First-principles data

rutile GeO2 (space group P42/mnm), +4.5% shear strain between [001] and [100] by LDA => strain-induced change in total energy 9.018 meV atom⁻¹, stress in shear 6.935 GPa
TiHf₃Ge₂ (space group Fmm2, No. 42) by WC => DOS near E_F (about ±0.2 eV) 0.434 states/eV per atom